Simulation summary

Task: estimate the r²SCAN result for Tb₄Na₅Si₄O₁₆F [I4̄].
Answer: formation energy -3.21 eV/atom

Task: estimate the HSE result for AlHg₂CsSe₄ [P3₁21] (temperature: 300).
Answer: lattice thermal conductivity in its best direction at 300 K by the Boltzmann equation in HSE06 0.47 W/(m K), mean lattice thermal conductivity with one isotope of each element at 300 K by the Boltzmann equation in HSE06 0.36 W/(m K), share of the heat-carrying phonons' scattering that is by four-phonon collisions at 300 K by the Boltzmann equation in HSE06 20.0 %, free path beyond which half of the heat is carried at 300 K by the Boltzmann equation in HSE06 5.5 nm, lattice thermal conductivity along a at 300 K by the Boltzmann equation in HSE06 0.47 W/(m K) and lattice thermal conductivity along b at 300 K by the Boltzmann equation in HSE06 0.47 W/(m K)

Task: estimate the r²SCAN result for InGd₃O₆ [R3̄].
Answer: bulk modulus 147 GPa

Q: What does DD-r²SCANH with spin-orbit coupling give for cadmium tin phosphide chalcopyrite?
A: The calculated band gap is 1.20 eV.
When it is measured, the band gap is 1.17 eV (chalcopyrite).

Task: estimate the r²SCAN+rVV10 result for SiPF7 [P213].
Answer: formation energy -3.00 eV/atom

Q: What does r²SCANh give for Tl4ZrTi2O8 [C2/m]?
A: The electronic permittivity is 4.63, the lowest optical vibration at Γ is -93 cm⁻¹ and the highest vibration at Γ, with the longitudinal shift is 677 cm⁻¹.

Q: What does r²SCAN0 give for lanthanum(III) tungstate (La₂W₃O₁₂) [Pbcn]?
A: The static dielectric constant is 6.2.

Task: estimate the AMSET without the carriers' screening of phonons (r²SCAN's bands fitted to HSE06's, with spin-orbit coupling) result for Ba₂PI [R3̄m] (temperature: 300, bands: hse06, carriers: holes, doping: 19).
Answer: Seebeck coefficient with 10¹⁹ holes per cm³ at 300 K by AMSET 473 μV/K, peak power factor with holes at 300 K by AMSET 1.4 μW/(cm K²), peak power factor with holes at 300 K by AMSET along the best axis 1.7 μW/(cm K²), ratio of the best axis's peak power factor with holes at 300 K by AMSET to the worst axis's at that doping 2.3 and peak figure of merit with holes at 300 K for an assumed lattice 0.04

Q: What does Boltzmann equation in PET-MAD, on a structure that the potential relaxed and DFT didn't give for Zr₄O₅N₂ [Cc] (temperature: 300)?
A: The mean lattice thermal conductivity at 300 K by the Boltzmann equation in a learned potential is 7.21 W/(m K), the lattice thermal conductivity in its best direction at 300 K by the Boltzmann equation in a learned potential is 8.02 W/(m K), the lattice thermal conductivity in its worst direction at 300 K by the Boltzmann equation in a learned potential is 6.68 W/(m K), the ratio of the best direction's lattice thermal conductivity to the worst's at 300 K by the Boltzmann equation in a learned potential is 1.20, the mean lattice thermal conductivity with one isotope of each element at 300 K by the Boltzmann equation in a learned potential is 7.24 W/(m K) and the mean width of the phonons, as a share of their frequency, at 300 K by the Boltzmann equation in a learned potential is 2.31 %.

Q: What does Boltzmann equation in r²SCAN give for WSc₆O₁₂ [R3̄] (temperature: 300)?
A: The mean lattice thermal conductivity in r2SCAN at 300 K is 6.1 W/(m K), the lattice thermal conductivity in its worst direction at 300 K by the Boltzmann equation in r2SCAN is 5.45 W/(m K), the ratio of the best direction's lattice thermal conductivity to the worst's at 300 K by the Boltzmann equation in r2SCAN is 1.35, the mean width of the phonons, as a share of their frequency, at 300 K by the Boltzmann equation in r2SCAN is 2.63 % and the share of the lattice thermal conductivity that is tunnelling between modes at 300 K by the Boltzmann equation in r2SCAN is 13.45 %.

Task: estimate the r²SCAN result for the (10-1) surface of Cs6TlGaSb4 [P21/m].
Answer: surface energy 0.12 J/m2

Q: What does r²SCAN+rVV10 give for Mo₃B₂S₉ [P6̄2m] (temperature: 300)?
A: The lattice thermal conductivity in its best direction at 300 K by the Boltzmann equation in r2SCAN is 44.26 W/(m K), the mean lattice thermal conductivity with one isotope of each element at 300 K by the Boltzmann equation in r2SCAN is 33.03 W/(m K), the share of the heat-carrying phonons' scattering that is by four-phonon collisions at 300 K by the Boltzmann equation in r2SCAN is 9.2 %, the free path beyond which half of the heat is carried at 300 K by the Boltzmann equation in r2SCAN is 83.2 nm, the lattice thermal conductivity along a at 300 K by the Boltzmann equation in r2SCAN is 44.26 W/(m K) and the lattice thermal conductivity along b at 300 K by the Boltzmann equation in r2SCAN is 44.26 W/(m K).

Task: estimate the DD-r²SCANH with spin-orbit coupling result for Y2Pd2O7 [Fd-3m].
Answer: excess of the least direct gap over the band gap by DD-r2SCANH 0.44 eV

Task: estimate the HSE result for HfY₇La₇BaO₂₄ [P1].
Answer: calculated band gap 6.21 eV

Task: estimate the r²SCAN+D4 result for (BF3)(SOClF)(CF4)2 [P1].
Answer: volume 15.1 Å³/atom

Task: estimate the Boltzmann equation in r²SCAN+rVV10 result for ordered TlSe₀.₅S₀.₅ [P4/mbm] (temperature: 300).
Answer: mean lattice thermal conductivity at 300 K by the Boltzmann equation in r2SCAN 0.56 W/(m K), lattice thermal conductivity in its worst direction at 300 K by the Boltzmann equation in r2SCAN 0.34 W/(m K), ratio of the best direction's lattice thermal conductivity to the worst's at 300 K by the Boltzmann equation in r2SCAN 2.97, mean width of the phonons, as a share of their frequency, at 300 K by the Boltzmann equation in r2SCAN 7.57 % and share of the lattice thermal conductivity that is tunnelling between modes at 300 K by the Boltzmann equation in r2SCAN 20.41 %

Q: What does ensemble Monte Carlo (on r²SCAN's valleys corrected by HSE06) give for Cd₂LuNaTe₄ [P3̄m1] (bands: hse06, direction: fastest, kelvin: 300, field: 100, length: 50)?
A: The maximum drift velocity of electrons is 0.65 10⁷ cm/s, the field at which electrons reach 90% of their maximum velocity is 73 kV/cm, the drift velocity of electrons at 100 kV/cm is 0.65 10⁷ cm/s, the mean energy of electrons at 100 kV/cm is 0.271 eV, the mean velocity of electrons over their first 50 nm at 100 kV/cm is 0.75 10⁷ cm/s and the electron mobility along the field by Monte Carlo is 90 cm²/(V s).

Q: What does r²SCAN give for monoclinic cobalt monogermanide?
A: The volume is 13.0 Å³/atom.

Q: What does optB86b-vdW give for In₃Se₄ [R3̄m]?
A: The formation energy is -0.51 eV/atom.

Q: What does r²SCAN+rVV10, from the optical spectrum give for MgBiY₃Se₃ [Pm3̄m]?
A: The plasma energy of the free electrons is 4.32 eV.

Task: estimate the HSE result for Cs₂HfO₂F₄ [C2].
Answer: calculated band gap 5.68 eV

Task: estimate the Boltzmann equation in r²SCAN result for Ga₂MgSiN₄ [I4̄2m].
Answer: share of the lattice thermal conductivity that is tunnelling between modes at 300 K by the Boltzmann equation in r2SCAN 0.16 %, ratio of the best direction's lattice thermal conductivity to the worst's at 300 K by the Boltzmann equation in r2SCAN 1.10, lattice thermal conductivity in its worst direction at 300 K by the Boltzmann equation in r2SCAN 80.95 W/(m K), mean width of the phonons, as a share of their frequency, at 300 K by the Boltzmann equation in r2SCAN 0.37 % and mean lattice thermal conductivity in r2SCAN at 300 K 86.3 W/(m K)

Task: estimate the r²SCAN result for Sn₃In₄ [R3̄m].
Answer: spin polarisation of the current, negative for the minority spin 0.00 %, lowest plasma frequency of any direction 8.09 eV, highest plasma frequency of any direction 8.87 eV, resistivity times mean free path 9.0 10⁻¹⁶ Ω m², resistivity times mean free path, along the best axis 8.4 10⁻¹⁶ Ω m² and resistivity times mean free path, along the worst axis 10.7 10⁻¹⁶ Ω m²

Task: estimate the r²SCAN result for Al₂FeCsF₉ [C2/c] (temperature: 300).
Answer: share of the heat-carrying phonons' scattering that is by four-phonon collisions at 300 K by the Boltzmann equation in r2SCAN 12.8 % and free path beyond which half of the heat is carried at 300 K by the Boltzmann equation in r2SCAN 2.9 nm